MACE-MPA-0+D3(BJ) (machine-learned potential) predicts that monoclinic magnesium metatitanate in C2/m, monoclinic ((001) biaxial strain, ε = +2%) has an energy difference ΔE with respect to the unstrained lattice of 7.085 meV/atom and a mean in-plane stress σ∥ (positive = tensile) of 5.019 GPa.